First-principles data

- La3Rh2In3 [P31m]: MS-PBEl N(E) within ~0.4 eV of E_F 0.739 states/eV per atom